First-principles data

With r2SCAN, we obtain for V2Co2Pt in P4/mbm, No. 127 a partial DOS of V 3d states at E_F per eV and V atom of 0.51, a partial DOS of Co 3d states at E_F per eV and Co atom of 0.32 and a partial DOS of Pt 5d states at E_F per eV and Pt atom of 0.10.
Calculations on Y2CuGaGe2 in Pmm2, No. 25 with r2SCAN yield a partial DOS of Y 4d states at E_F per eV and Y atom of 0.77, a partial DOS of Cu 3d states at E_F per eV and Cu atom of 0.098, a partial DOS of Ga 4s states at E_F per eV and Ga atom of 0.016, a partial DOS of Ga 4p states at E_F per eV and Ga atom of 0.15, a partial DOS of Ge 4s states at E_F per eV and Ge atom of 0.010 and a partial DOS of Ge 4p states at E_F per eV and Ge atom of 0.12.
With r2SCAN, we obtain for IrZn13 in C2/m, No. 12 a partial DOS of Ir 5d states at E_F per eV and Ir atom of 0.24 and a partial DOS of Zn 3d states at E_F per eV and Zn atom of 0.005.
Calculations on FeNi2 in C2/m, No. 12 with r2SCAN yield a partial DOS of Fe 3d states at E_F per eV and Fe atom of 0.62 and a partial DOS of Ni 3d states at E_F per eV and Ni atom of 0.76.